First-principles data

Pt(acac) adsorbed on Pt(111), acac: acetylacetonate / rev-vdW-DF2 / shortest Pt(adsorbate)–Pt(surface) bond length: 2.58 Å / longest C–C bond in the adsorbed species: 1.50 Å / platinum–oxygen bond length in the adsorbate: 2.05 Å / carbon–oxygen bond length in the adsorbate: 1.29 Å